| compound | symmetry | case | functional | WF [eV] |
|---|---|---|---|---|
| Pt2NbTi5 | P-4m2 | (001) slab, Nb-terminated, with Ti2Pt beneath | r2SCAN | 3.8 |